rev-vdW-DF2 run on one carbon atom incorporated substitutionally on the tantalum sublattice 3.3 Å beneath the epsilon-TaN(10-11) surface terminated by nitrogen, C relaxes off the site finished: distance between C and the closest Ta atom = 1.96 Å